Computed values

[B3PW91] Al₃NP₂ (C222, orthorhombic): calculated band gap = 1.26 eV
[DFT (r2SCAN)] Ag₂LiSbS₄ (I4̄, tetragonal): calculated band gap = 1.16 eV
[RS-DDH+SOC] CuLaMgP₂ (Cm, monoclinic): calculated band gap = 0.98 eV
[mBEEF] Cd2Si2PSbAs2 (C2): calculated band gap = 1.10 eV